According to DFT-LDA, monoclinic GaB3N3As (Cm, No. 8) (remark: doubtful: the gap is so narrow that the bands may be inverted) has an electron band mass of 0.70 m0.
At the GGA-PBEsol level, MgCoO2 (P3m1) (remark: not the ground state) shows a net spin moment of 0.8 μ_B/atom.
At the GGA-PBE level, orthorhombic Sn2CuAu (Pnnm, No. 58) (+2% uniaxial strain along [001], other dimensions held) shows an electronic DOS in a window of about ±0.2 eV centered on the Fermi energy of 0.341 states/eV per atom, a strain energy of 2.545 meV/atom and a uniaxial stress σ (positive in tension) of 2.072 GPa.
According to r2SCAN+D3(BJ), PtPdTe2S2 (Pm) (+0.8% biaxial strain in the (001) plane) has a distance from S to its farthest first-shell neighbor of 2.571 Å and a strain perpendicular to the (001) plane of -5.333 %.
At the LCBOP (force field) level, lonsdaleite (C) (P63/mmc) (-0.8% biaxial strain in the (0001) plane) shows a strain energy of 2.964 meV/atom and a mean biaxial stress (tension positive) of -10.71 GPa.
At the r²SCAN level, monoclinic CdMgGe2O4 (Pm, No. 6) (on the lattice of MgCdSn2O4) (remark: doubtful) shows an electron band mass of 0.76 m0.
According to GFN1-xTB (tight binding), monoclinic Ge2Si4C (Cm, No. 8) has a computed energy gap of 0.0 eV.
At the DFT-LDA level, monoclinic SnGeSi (C2/m, No. 12) (+1% biaxial strain in the (001) plane) shows an electronic DOS in a window of about ±0.2 eV centered on the Fermi energy of 0.051 states/eV per atom, a strain energy of 2.017 meV/atom and a mean biaxial stress (tension positive) of 1.319 GPa.
At the PET-OMat-S (machine-learned potential) level, Ge2Si (P3m1) shows a B0 of 67 GPa.
At the HSE06@PBE level, hexagonal GaInS2 (P-6m2, No. 187) (-3% uniaxial strain along [0001]) shows a computed minimum vertical band gap of 1.597 eV.
At the AM05 level, TaCrN2 (Imm2) shows an electronic DOS in a window of about ±0.2 eV centered on the Fermi energy of 0.568 states/eV per atom and a mean magnitude of the group velocity on the Fermi surface of 2.681 10⁵ m/s.
According to GGA-PBE, Zr4C3N (R-3m) (+0.8% biaxial strain in the (10-10) plane) has an atomic volume of 13 Å^3/atom.